Task: estimate the LC-ωPBE-D3(BJ)/SMD//B3LYP-D4 result for the reaction Ga(OH)2(H2O)-NHGa(OH)2(H2O) + HO2⁻ (aq, Ga-N cleavage, anion O-O bond kept, GaN cluster model) (microsolvated by 3 extra waters, 1 mol/L etchant, metal binds the entering ligand first) (remark: this method missed its lab check; includes the metal's uptake of water; the metal may hold too few waters; forms with a further bridge, which can be much lower, were left out).
Answer: ΔG of the intermediate vs. separated reactants (bond intact, new ligand other than H2O on the metal, 25 °C) -48.1 kJ mol⁻¹

Task: estimate the PBE0-D3(BJ)/SMD//B3LYP-D4 result for the aqueous Si(OSiH3)2Cl-OSiH3 + F⁻ reaction (Si–O cleavage, SiO2 cluster model) (explicit solvation by 3 further H2O, 1 mol dm⁻³ etchant, by an associative mechanism) (remark: this method missed its lab check).
Answer: Gibbs free energy change for forming the intermediate adduct from the separated reactants at 25 °C 11.5 kJ mol⁻¹ and relative free energy of the product complex (PC) at 25 °C, with the sum of the isolated reactants set to zero 14.4 kJ mol⁻¹